Calculated properties

Formula, Symmetry, Theory, Remark, Result
CoAu2Te5, P2/m, r2SCAN+rVV10, the magnetic order is undecided, largest atomic moment 0.13 μB; magnetisation 0.00 T; size of the spin polarisation at Fermi level 16 %; lead of parallel spins over the best other order -2 meV per magnetic atom
TiGeO2, "P63/mmc, No. 194", r2SCAN+U, -, net magnetic moment 0.00 μB/atom